Calculated properties

## CO₂ adsorbed on O-precovered Ir(211) with 5.5 O atoms per nm², A = 1.09 nm²
rev-vdW-DF2 results
oxygen–carbon bond length in the adsorbate: 1.17 Å

## a single Ta adatom on Al(111) under 3% of biaxial tension
r2SCAN+rVV10 results
ΔE for adatom–surface atom exchange: -3.065 eV

## monoclinic HfO₂, Sn–H complex (Sn_Hf–Hᵢ), total spin moment of 1 μB in the 0 charge state and 0 μB in the -1 charge state, with a metastable structure in the -1 charge state
HSE results
remark: one charge is never the lowest (negative U); such values missed their lab check
Franck–Condon relaxation energy in charge state 0 after a vertical transition from charge state -1: 1.20 eV
HR factor, q = 0, starting at the q = -1 geometry: 23
accepting-mode phonon energy ħΩ for charge state 0, along the 0/-1 configuration coordinate: 47 meV
Franck–Condon relaxation energy in charge state -1 after a vertical transition from charge state 0: 1.14 eV
HR factor, q = -1, starting at the q = 0 geometry: 23
accepting-mode phonon energy ħΩ for charge state -1, along the 0/-1 configuration coordinate: 43 meV

## hydroxylated wurtzite ZnO (10-10) with terminal OH, bridging OH and H₂O densities of 3.0, 3.0 and 3.0 nm⁻² respectively, reaction O-H* + SiCl4 → O-SiCl3* + HCl (first ligand exchange), surface supercell of 1.34 nm²
HSE06-D3(BJ)//r2SCAN+rVV10 results
remark: r2SCAN+rVV10 missed its lab check on barriers; a barrierless path may exist; a higher saddle may lie on the way; a lower path may exist; the saddle covers only part of the step
activation barrier relative to an intermediate: 1.93 eV
energy of the transition state above the separated reactants: 0.34 eV
Ea,rev (from an intermediate): 1.43 eV

## Rh(111) + 8.0 I/nm² (adsorbed on the bare surface), removal of one surface atom as RhI(g), cell area 0.75 nm²
r2SCAN+rVV10 results
remark: not checked against measurements; an upper bound; r2SCAN+rVV10's magnetism here may be an artefact
energy required for removal at the least strongly held site found, any ligands being taken from the surface: 4.94 eV

## decomposition of surface-bound MoF₆ to surface-bound MoF₅ and F on Mo(110) with 14.3 coadsorbed Al atoms per nm², A = 1.12 nm²
r2SCAN+rVV10//rev-vdW-DF2 results
remark: the same calculation in rev-vdW-DF2 missed its lab check on clean surfaces' barriers; the saddle is mainly another motion than the bond's breaking
transition-state energy referenced to the vapour-phase reactant: -4.13 eV

## HfSiO4 [I41/amd], Al on Si's site next to P on Si's site, charge -1, spin 1/2, about C1 symmetry, nucleus: P with 4 O at 1.60 to 1.69 Å, part of the defect and with the most spin
DD-PBE0 on HSE06 geometries results
remark: this charge is never the stable one; the isotropic part lacks core polarization
isotropic ³¹P hyperfine coupling constant: 2948 MHz
dipolar ³¹P hyperfine coupling T (A∥ = A_iso + 2T): 132 MHz

## amorphous In-Zn-O with In:Zn = 1:1, H atom (of a hydroxyl; nearest O at 1.004 and 1.69 Å; its O has Zn at 1.98 Å (which has 4 O), In at 2.15 Å (5 O), Zn at 2.20 Å (4 O)) at interstitial H (charge +1; as a hydroxyl; nearest metals Zn at 2.5 Å, Zn at 2.5 Å, In at 2.6 Å, Zn at 2.9 Å and Zn at 2.9 Å)
LAK on r2SCAN geometries results
remark: such values missed their lab check, which had only other elements; a learned potential made the glass
²H quadrupole coupling constant C_Q: 0.185 MHz
ηQ: 0.01

## amorphous Ga₂O₃, O atom (bonded to 3 Ga; 3.40 Å from the defect) at an O vacancy (charge 0; the missing O was bonded to 2 Ga; nearest metals Ga at 1.4 Å, Ga at 1.6 Å, Ga at 2.7 Å, Ga at 3.6 Å and Ga at 3.6 Å)
LAK on r2SCAN geometries results
remark: such values missed their lab check; a learned potential made the glass
¹⁷O quadrupolar coupling constant C_Q: 5.18 MHz

## cubic Mo₃Si [#223], Cu diffusion by exchange with a vacancy, replacing molybdenum, with a molybdenum-site vacancy as its partner
r²SCAN results
q_Bader(Cu) at the transition state: -0.38 e
μ(Cu) at the transition state: 0 μ_B
saddle-point relaxation volume: -5.8 Å³
d_min(Cu-Si) at the TS: 2.41 Å
d_min(Cu-Mo) at the TS: 2.48 Å

## Nb_5/1T-HfS₂ (monolayer), most stable cluster geometry obtained, surface reaction not included
GGA-PBEsol results
remark: the same calculation in r2SCAN+rVV10 missed its lab check; rests on an intact structure that is metastable against reacting with the surface
binding energy of one atom to the rest of the adsorbed cluster, relative to an isolated adatom (positive if bound): 0.49 eV

## amorphous Ga-Zn-O with Ga:Zn = 2:1, Ga atom (bonded to 4 O; 3.62 Å from the defect) at an O vacancy (charge +2; the missing O was bonded to 3 Ga; nearest metals Ga at 1.9 Å, Ga at 1.9 Å, Ga at 2.1 Å, Ga at 3.2 Å and Zn at 3.5 Å)
HSE06 on r2SCAN geometries results
remark: such values missed their lab check; a learned potential made the glass; includes a lasting rearrangement of the glass
⁷¹Ga quadrupole coupling constant (C_Q): 37.2 MHz

## bare monoclinic ZrO2(001), C atom (in C5H7O2; bonded to 3 H and C; one of 2 alike) of reacted acetylacetone (enol) (split into C5H7O2 (on Zr) and H (on O)), coverage 0.93 per nm²
PBEsol ΔSCF on r2SCAN+rVV10 geometries results
remark: its lab check passed, but had no case like this; the surface is metastable, as it has a lower form; other products may be lower
C 1s binding energy (referenced to the vacuum level of the adsorbate-free surface, calibrated to one measured line): 290.75 eV

## interstitial F atom in the subsurface layers of the Si/Ti-terminated TiSi(210) slab, axes b < c < a, the most weakly bound atom of an adsorbed layer of 10.3 F atoms/nm² (10 per cell), with the others left on the surface, most stable site up to 2.15 Å deep
rev-vdW-DF2 results
remark: metastable, as a structure with a displaced host atom lies over 1 eV lower
lowest of the three F normal-mode frequencies in a rigid host: 290 cm-1
wavenumber ν̃ of the second highest of three localised fluorine vibrations in a static lattice: 320 cm-1
highest of the three vibrational frequencies of F (host atoms fixed): 392 cm-1

## single Ag atom adsorbed on the Pt(111) surface at a biaxial tensile strain of 3%
transition-state theory on RPBE with PBEsol's prefactor results
remark: not checked against measurements; only a scale, as the barrier is under 3 kT
rate constant k_hop(250 °C) per path, easiest direction: 1.3e+11 s⁻¹
rate constant k_hop(400 °C) per path, easiest direction: 2.3e+11 s⁻¹

## amorphous indium gallium zinc oxide with an atomic ratio of In:Ga:Zn = 1:1:4, O atom (bonded to 1 Ga and 4 Zn; to 1 Ga and 3 Zn without the defect; 3.39 Å from the defect) at an O vacancy holding one H (charge -1; as H on metal; the missing O was bonded to 1 Ga and 2 Zn; nearest metals Zn at 1.4 Å, Ga at 1.8 Å, Zn at 2.0 Å, Zn at 3.4 Å and In at 3.6 Å)
HSE06 on r2SCAN geometries results
remark: such values missed their lab check; a learned potential made the glass; it may ionize in a larger cell; metals trap two of the electrons, and in HSE06 such forms are almost never as stable as charge +1
¹⁷O quadrupolar coupling constant C_Q: 3.34 MHz

## H-decorated P_Si near the (001) Si–Si₄O₅N₂ interface, 3.5 angstroms inside the silicon from interface 1
r²SCAN results
remark: one site in one model; its depth differs with its charge; not checked against measurements
Eb vs. free H atom (EF = EV of Si, positive if bound): 1.54 eV
Eb vs. free H atom (EF at Si midgap, positive if bound): 1.77 eV
dissociation energy to release a free H atom with the Fermi level at the CBM of Si (positive if bound): 2.14 eV

## amorphous Si₂N₂O whose surface holds 1.7 NH₂, 3.4 OH and 3.4 NH per nm², following adsorption of 3.4 HF per nm², cell area 1.18 nm²
r2SCAN+rVV10 results
remark: a rebuilt layer, which a real surface needn't reach; one patch of a glass that a learned potential made; the starting surface has a lower form
mean net atomic charge (Bader) before modification, surface N that gains 1 added H neighbours: -2.38 e
mean net atomic charge (Bader) after modification, surface N with 1 added H neighbours: -2.02 e
mean d(N–Si) of intact back bonds, pre-modification, surface N receiving 1 added H: 1.746 Å
mean interatomic distance along intact N–Si back bonds in the modified surface, for surface N binding 1 added H: 1.703 Å

## a shorted capacitor of monoclinic (P21/c) HfO2 (001) between Ir(110) electrodes, 8 cation planes thick, clamped to the polar phase's lattice, twofold axis a along the polar phase's long axis, fcc Ir strained to fit the film, abrupt single-domain model
RPBE on r2SCAN+rVV10 geometries results
remark: not checked against measurements
out-of-plane E-field magnitude inside the film: 0.0 MV/cm

## amorphous In-Ga-Zn oxide (In:Ga:Zn = 1:2:1), H atom (neighbours Zn at 1.65 Å (which has 3 O), Ga at 1.81 Å (5 O); nearest O at 2.43 and 2.70 Å) at interstitial H (charge -1; as H on metal; nearest metals Zn at 1.6 Å, Ga at 1.8 Å, Ga at 2.6 Å, Ga at 3.2 Å and In at 3.2 Å)
LAK on r2SCAN geometries results
remark: such values missed their lab check, which had only other elements; a learned potential made the glass; usually not the lowest form at this charge; includes a lasting rearrangement of the glass
²H quadrupole coupling constant C_Q: 0.067 MHz
ηQ: 0.20

## gaseous n-C3F7I, name: heptafluoro-1-iodopropane
G0W0@ωB97X-D3(BJ)//ωB97X-D3(BJ) results
BE of occupied level 1 (levels counted from the highest, degeneracies grouped): 10.7 eV
BE of occupied level 2 (levels counted from the highest, degeneracies grouped): 12.6 eV
BE of occupied level 3 (levels counted from the highest, degeneracies grouped): 14.5 eV
BE of occupied level 4 (levels counted from the highest, degeneracies grouped): 15.6 eV
BE of occupied level 5 (levels counted from the highest, degeneracies grouped): 16.0 eV
BE of occupied level 6 (levels counted from the highest, degeneracies grouped): 16.5 eV

## crystalline Si₃Ge (P-4m2) with 1.9×10²⁰ cm⁻³ of Te impurities at 0.521% Si-site occupancy, ordered alloy, neutral dopants (periodic supercell), site neighbored by 2 Si and 2 Ge, pristine r2SCAN lattice, site symmetry mm2, spin-orbit coupling excluded
LAK on r2SCAN geometries results
remark: not checked against measurements
computed band gap of the pristine host: 0.929 eV

## SiHMe3 adsorbed on Ge(100)-(2×1), with one OH and one H on each dimer, and every OH on the same side of the row, coverage 0.78 per nm², reacted: split into SiC3H10O (with OH from the surface, unbound) and H (on Ge), 1 Si-H bond opened
rev-vdW-DF2//r2SCAN+rVV10 results
remark: not checked against measurements; other products may be lower
reactive adsorption energy relative to the gas-phase molecule (negative = exothermic): -1.30 eV

## polar o-HfO₂ with 12.5% of the cations replaced by Gd and 3.12% of the O sites left vacant as compensation, (111) film with εxx = εyy = 0% in the film plane, one quasirandom Hf₂₈Gd₄O₆₂ supercell, monodomain, index 1 for the long axis, index 3 for the polarization direction relative to fluorite
GGA-PBEsol results
remark: not checked against measurements
piezoelectric charge constant d33,f of a clamped film, perpendicular to the film plane: -0.58 pm/V

## Ti_Si substitutional defect at the (103) symmetric [010]-tilt grain boundary in C11b MoSi₂, area per solute atom of 0.99 nm²
RPBE results
remark: not checked against measurements
free-surface minus interface segregation energy per solute atom (Rice-Wang, negative = embrittling), with the most stable site on either fracture surface: 0.13 eV

## substitutional C at the Si site near the interface between SiO₂ and the polar faces of 4H-SiC, 5.2 Å into amorphous SiO₂ from interface 2 (C face, (000-1), of 4H-SiC), site bonded to 4 O
HISS results
remark: one site in one model; shallow levels aren't counted
stable charge state q at EF = EV (4H-SiC): 1 e
defect charge state with the Fermi level at the conduction band edge of 4H-SiC: 0.00 e

## zinc-blende AlAs [F-43m], vacancy of As next to interstitial H, charge -1, Cs symmetry, local vibrational mode: the 3rd highest of 5, a bend or wag of H across its bonds to Al and Al
HSE06 at r2SCAN's lattice results
harmonic wavenumber for a supercell of 64 lattice sites with single-k-point sampling: 511 cm-1

## fluorinated bixbyite Y₂O₃(111) with 3.1 F/nm², reaction Y* + 3 F* + 2 H2(g) → Y vacancy + YH2F(g) + 2 HF(g) at a top Y atom (originally bonded to 3 O and 3 F), cell area 1.94 nm²
HSE06-D3(BJ)//r2SCAN+rVV10 results
remark: r2SCAN+rVV10 missed its lab check on which materials etch
overall ΔE per removed atom: 13.10 eV

## α-GaN, As–Ca complex (As_N–Ca_Ga), charge +2, spin 1/2, about C1 symmetry, nucleus: Ga with 3 N at 1.88 to 1.89 Å, 2.79 Å from the atom with the most spin
PBEsol on HSE06 geometries results
remark: the isotropic part lacks core polarization
Fermi contact term for ⁶⁹Ga: 8.90 MHz
⁶⁹Ga anisotropic hyperfine parameter b (A∥ = a + 2b): 6.45 MHz

## rutile SnO2 [P42/mnm], C on O's site, charge -1, 1 unpaired electron, no free-carrier scattering, 1e20 defects/cm³, averaged over directions
PBEsol (partly with r2SCAN force constants) + T-matrix and Boltzmann transport results
remark: the same calculation in r2SCAN missed its lab check on dopants that give free carriers; the defect's scattering is probably a little low; leaves out scattering by the defect's spin or reorientation
lattice thermal conductivity κL at 200 K: 54.7 W/(m·K)
lattice thermal conductivity κL at 400 K: 25.0 W/(m·K)
lattice thermal conductivity κL at 600 K: 16.1 W/(m·K)

## Si–F bond cleavage in Si(OH)₃-F by OH⁻ in aqueous solution, 2 additional explicit water molecules, 1 M etchant, associative mechanism
ωB97M-V/C-PCM//B3LYP-D4 results
remark: this method missed its lab check; the change with temperature is unreliable
per-bond log10 TST rate (rate in s⁻¹) for 1 M etchant at T = 80 °C: 6.1

## (2×1) Si(001) with H termination everywhere else, band of the Si-H stretch of SiH3 bonded to C (2 modes per cell) at the reacting site after the step Si2H6(g) → SiH3* + SiH3* (at the two atoms of one dimer (bare Si and bare C)), simulation cell of 2.4 nm²
GGA-PBEsol results
remark: the product may have lower forms
intensity-weighted average harmonic wavenumber: 2115 cm-1